Simulation summary

rhombohedral HfTaCSi (space group R3m) was studied in SevenNet-l3i5 (machine-learned potential), where its elastic modulus C44 equals 99.48 GPa, its ν_VRH equals 0.302, its polycrystalline longitudinal sound velocity equals 4.971 km s⁻¹, its polycrystalline shear wave velocity equals 2.647 km s⁻¹ and its elastic-constant Debye temperature TD equals 358.6 K.
PdIrGe (space group P4/nmm) was studied in SevenNet-l3i5 (machine-learned potential), where its elastic modulus C44 equals 1.63 GPa and its ν_VRH equals 0.439.
Within SevenNet-l3i5 (machine-learned potential), tetragonal PbLaAlO₄ (space group I4mm) is found to have an elastic modulus C44 of 30.50 GPa, a ν_VRH of 0.349, a polycrystalline longitudinal sound velocity of 5.094 km s⁻¹, a polycrystalline shear wave velocity of 2.455 km s⁻¹ and an elastic-constant Debye temperature TD of 346.5 K.
Within MACE-MPA-0 (machine-learned potential), AuCu3As2 (space group P-4m2) is found to have an elastic modulus C44 of 13.33 GPa.
Within EAM (force field), tetragonal Fe₄Co₃Pt (space group P4/mmm) is found to have an elastic modulus C44 of 133.9 GPa.
Within PET-OMat-S (machine-learned potential), rhombohedral MgHg₃S₃Se (space group R3m) is found to have an elastic modulus C44 of 14.47 GPa.
delafossite CuInO₂ was studied in MACE-MPA-0 (machine-learned potential), where its elastic modulus C44 equals 16.43 GPa, its ν_VRH equals 0.366, its polycrystalline longitudinal sound velocity equals 4.999 km s⁻¹, its polycrystalline shear wave velocity equals 2.299 km s⁻¹ and its elastic-constant Debye temperature TD equals 316.9 K.
Within PET-OMAD-S (machine-learned potential), trigonal InAl₂Sb₃ (space group P3m1) is found to have an elastic modulus C44 of 21.65 GPa, a ν_VRH of 0.271, an empirically estimated Vickers hardness of 3.787 GPa, a polycrystalline longitudinal sound velocity of 4.081 km s⁻¹, a polycrystalline shear wave velocity of 2.288 km s⁻¹ and an elastic-constant Debye temperature TD of 241.7 K.
rhombohedral NaTaO₃ (space group R3c) was studied in MACE-MPA-0 (machine-learned potential), where its elastic modulus C44 equals 59.08 GPa, its ν_VRH equals 0.259, its polycrystalline longitudinal sound velocity equals 5.704 km s⁻¹, its polycrystalline shear wave velocity equals 3.254 km s⁻¹ and its elastic-constant Debye temperature TD equals 467.0 K.
Within r2SCAN, B2 ScCd (space group Pm-3m) is found to have an elastic modulus C44 of 63.08 GPa, a ν_VRH of 0.283, a polycrystalline longitudinal sound velocity of 4.529 km s⁻¹, a polycrystalline shear wave velocity of 2.491 km s⁻¹ and an elastic-constant Debye temperature TD of 295.5 K.
Within MACE-MPA-0 (machine-learned potential), hexagonal BaIn₂SbP (space group P6₃mc) is found to have an elastic modulus C44 of 22.66 GPa, a ν_VRH of 0.281, a polycrystalline longitudinal sound velocity of 3.472 km s⁻¹, a polycrystalline shear wave velocity of 1.916 km s⁻¹ and an elastic-constant Debye temperature TD of 198.3 K.
Within PET-OMAD-S (machine-learned potential), tetragonal Cd₂SeTe (space group P-4m2) is found to have an elastic modulus C44 of 18.96 GPa.